Calculated properties

| Crystal | Symmetry | Case | Method | Remark | Formation energy [eV] |
|---|---|---|---|---|---|
| BeCdSe<sub>2</sub> | P-4m2 | neutral F interstitial defect, 32-atom cell, from the pure elements | hybrid DFT (HSE06) | doubtful: it includes the strain energy of another functional's geometry | -1.6 |
| HfZrCTe | P6<sub>3</sub>mc | neutral Te vacancy defect, 32-atom cell, from the pure elements | MS-PBEl | doubtful: it includes the strain energy of another functional's geometry | 2.9 |
| Ag<sub>2</sub>MnGeTe<sub>4</sub> | I-42m | neutral Te-on-Mn antisite, 32-atom cell, from the pure elements | DFT (r2SCAN) | - | 2.6 |
| Al<sub>2</sub>CO | P-4m2 | neutral C vacancy defect, 32-atom cell, from the pure elements | SevenNet-l3i5 (machine-learned potential) | - | 2.0 |
| NbGe2 | P6422 | neutral Ge vacancy, 27-atom cell, Ge-rich | hybrid DFT (HSE06) | doubtful: it includes the strain energy of another functional's geometry | 1.9 |
| Ti<sub>3</sub>Cu | P4/mmm | neutral Ti vacancy defect (next to 12 Ti), 32-atom cell, Cu-rich | hybrid DFT (HSE06) | doubtful: it includes the strain energy of another functional's geometry | 3.7 |
| SrMg<sub>2</sub>Rh<sub>2</sub> | P4/mbm | neutral Sr vacancy defect, 30-atom cell, from the pure elements | rev-vdW-DF2 | doubtful: it includes the strain energy of another functional's geometry | 0.9 |
| Sr<sub>4</sub>AuZn<sub>3</sub> | Pmm2 | neutral Xe interstitial defect, 32-atom cell, from the pure elements | SCAN+rVV10 | doubtful: it includes the strain energy of another functional's geometry | 2.8 |
| NbSnPt<sub>2</sub>S<sub>8</sub> | C2/m | neutral S vacancy defect (site 3 of 4), 24-atom cell, from the pure elements | rVV10 | - | 2.1 |
| KLi<sub>6</sub>IrO<sub>6</sub> | R-3m | neutral O self-interstitial, 28-atom cell, from the pure elements | rev-vdW-DF2 | doubtful: it includes the strain energy of another functional's geometry | 0.8 |
| TaRhCoZn | I-4m2 | neutral Co-on-Rh antisite, 32-atom cell, from the pure elements | SOGGA | doubtful: it includes the strain energy of another functional's geometry | 0.7 |
| Na<sub>4</sub>AgI<sub>5</sub> | R-3m | neutral I vacancy defect (site 1 of 3), 30-atom cell, from the pure elements | DFT (r2SCAN) | - | 4.0 |
| Pd<sub>5</sub>HgP | P4/mmm | neutral Hg vacancy defect, 28-atom cell, from the pure elements | DFT (r2SCAN) | - | 2.2 |
| Ca3As2P | P-62m | neutral P vacancy, 36-atom cell, from the pure elements | hybrid DFT (HSE06) | doubtful: it includes the strain energy of another functional's geometry | 2.3 |
| Al5PSb4 | Imm2 | neutral Al vacancy (next to 2 P and 2 Sb), 70-atom cell, from the pure elements | hybrid DFT (HSE06) | doubtful: it includes the strain energy of another functional's geometry | 3.5 |
| YbRh2Si2 | I4/mmm | neutral Si vacancy, 25-atom cell, from the pure elements | DFT (r2SCAN) | - | 3.5 |
| WMo3N2 | P-4m2 | neutral N interstitial, 24-atom cell, from the pure elements | PET-OMAD-S (machine-learned potential) | - | -0.9 |
| CuTiGe | P63mc | neutral Cu vacancy, 36-atom cell, from the pure elements | r²SCAN+SOC | doubtful: it includes the strain energy of another functional's geometry | 0.2 |
| Rb<sub>2</sub>LaBiS<sub>4</sub> | P2/m | neutral S vacancy defect (next to 2 Bi and 1 La), 32-atom cell, from the pure elements | MACE-MPA-0 (machine-learned potential) | - | 2.4 |
| Ag3Zn3In | P63/m | neutral In-on-Zn antisite, 28-atom cell, from the pure elements | SG4 | doubtful: it includes the strain energy of another functional's geometry | 0.2 |
| NbRuRhPt | Pmmm | neutral Ru vacancy defect, 32-atom cell, from the pure elements | r²SCAN+SOC | doubtful: it includes the strain energy of another functional's geometry | 1.9 |
| La<sub>6</sub>GeAs<sub>3</sub>S<sub>2</sub> | P-1 | neutral Ge self-interstitial, 36-atom cell, from the pure elements | PET-OMat-S (machine-learned potential) | - | 1.4 |
| RbMg<sub>4</sub>Sb<sub>3</sub> | P4/mmm | neutral Sb vacancy defect (4-fold site), 32-atom cell, from the pure elements | DFT (r2SCAN) | - | 3.1 |
| CaAgCu<sub>4</sub> | F-43m | neutral Ag-on-Ca antisite, 24-atom cell, from the pure elements | hybrid DFT (HSE06) | doubtful: it includes the strain energy of another functional's geometry | 0.8 |